Q: What does HSE06 give for trigonal Ca4O3(OH)2 (space group P-3m1)?
A: The calculated monolayer energy gap is 4.31 eV.

Q: What does r2SCAN+U+rVV10 give for monoclinic NiF3 (nickel(III) fluoride) (space group C2/m)?
A: The calculated monolayer energy gap is 1.35 eV.

Task: estimate the r2SCAN+rVV10 result for trigonal Ra2SrN2 (space group P-3m1).
Answer: calculated monolayer energy gap 0.07 eV, calculated lowest single-layer direct bandgap 0.41 eV and calculated single-layer band gap including spin-orbit interaction 0.07 eV

Q: What does HSE06 give for monoclinic Sn2O(C4O4)·H2O (space group C2/m)?
A: The calculated monolayer energy gap is 3.67 eV.

Q: What does HSE06 give for monoclinic MnTi2S6 (space group C2/m)?
A: The calculated monolayer energy gap is 0.70 eV.

Task: estimate the HSE06 result for monoclinic AsP (space group C2/m).
Answer: calculated monolayer energy gap 1.53 eV

Task: estimate the r2SCAN+rVV10 result for monoclinic Se (elemental selenium) (space group C2/m).
Answer: calculated monolayer energy gap 1.61 eV and calculated lowest single-layer direct bandgap 1.70 eV

Task: estimate the HSE06 result for orthorhombic BiSF (space group Pnma).
Answer: calculated monolayer energy gap 3.26 eV

Task: estimate the r2SCAN+rVV10 result for monoclinic CuGa2(SeO3)4 (space group P21/c).
Answer: calculated monolayer energy gap 1.91 eV and calculated lowest single-layer direct bandgap 1.92 eV

Task: estimate the HSE06 result for monoclinic C10H8Er2N4O14S (space group C2/c) (remark: 4f levels left out).
Answer: calculated monolayer energy gap 4.76 eV

Q: What does HSE06 give for triclinic AuInSe2 (space group P-1)?
A: The calculated monolayer energy gap is 2.12 eV.

Task: estimate the r2SCAN+rVV10 result for monoclinic Cr2VTe6 (space group C2/m).
Answer: calculated monolayer energy gap 0.00 eV

Task: estimate the HSE06 result for monoclinic ordered Tl2Se0.5S0.5 (space group C2/m).
Answer: calculated monolayer energy gap 1.75 eV

Task: estimate the r2SCAN+rVV10 result for orthorhombic CuP2Se (space group Pbca).
Answer: calculated monolayer energy gap 1.24 eV and calculated lowest single-layer direct bandgap 1.34 eV

Q: What does r2SCAN+rVV10 give for monoclinic Rb2H4TeO6 (space group C2/c)?
A: The calculated monolayer energy gap is 3.78 eV and the calculated single-layer band gap including spin-orbit interaction is 3.78 eV.

Task: estimate the r2SCAN+rVV10 result for rhombohedral PbAc2Br2 (space group R-3m).
Answer: calculated monolayer energy gap 0.69 eV, calculated lowest single-layer direct bandgap 0.83 eV and calculated single-layer band gap including spin-orbit interaction 0.39 eV

Q: What does HSE06 give for monoclinic CoTa2S6 (space group C2/m)?
A: The calculated monolayer energy gap is 0.47 eV.

Task: estimate the HSE06 result for C2H3CuN4 (space group P21/c).
Answer: calculated monolayer energy gap 3.92 eV

Q: What does r2SCAN+rVV10 give for rhombohedral CrP2S6 (space group R3)?
A: The calculated monolayer energy gap is 0.00 eV and the calculated monolayer band gap in one spin channel is 2.33 eV.

Q: What does r2SCAN+rVV10 give for trigonal TlS2O6F2 (space group P-3)?
A: The calculated monolayer energy gap is 0.55 eV, the calculated smallest vertical gap between same-spin bands of the free-standing layer is 1.97 eV and the calculated single-layer band gap including spin-orbit interaction is 0.56 eV.

Q: What does HSE06 give for trigonal LaH2I (space group P-3m1)?
A: The calculated monolayer energy gap is 3.04 eV.

Task: estimate the HSE06 result for rhombohedral Ca3MgBr8 (space group R-3m).
Answer: calculated monolayer energy gap 5.80 eV

Q: What does r2SCAN+U+rVV10 give for Mg2VCl6 (space group C2/m)?
A: The calculated monolayer energy gap is 3.52 eV.

Task: estimate the HSE06 result for monoclinic BiPCl (space group C2/m).
Answer: calculated monolayer energy gap 1.19 eV

Task: estimate the HSE06 result for triclinic Tm2Te5O13 (space group P-1) (remark: 4f levels left out).
Answer: calculated monolayer energy gap 4.36 eV

Q: What does r2SCAN+rVV10 give for orthorhombic SrThBr6 (space group Pmma)?
A: The calculated monolayer energy gap is 2.89 eV, the calculated lowest single-layer direct bandgap is 2.95 eV and the calculated single-layer band gap including spin-orbit interaction is 2.77 eV.

Q: What does HSE06 give for trigonal Li2PdBr6 (space group P-31m)?
A: The calculated monolayer energy gap is 2.21 eV.

Task: estimate the HSE06 result for orthorhombic Sb (elemental antimony) (space group Cmce).
Answer: calculated monolayer energy gap 0.65 eV

Q: What does HSE06 give for CrOBr (space group Pmmn)?
A: The calculated monolayer energy gap is 2.98 eV.

Q: What does HSE06 give for triclinic C12H18Cu4I4N4 (space group P-1)?
A: The calculated monolayer energy gap is 2.50 eV.

Q: What does HSE06 give for monoclinic CdTeAt (space group C2/m)?
A: The calculated monolayer energy gap is 2.21 eV.

Task: estimate the r2SCAN+rVV10 result for SmBr3 (space group Cmcm) (remark: 4f levels left out).
Answer: calculated monolayer energy gap 3.41 eV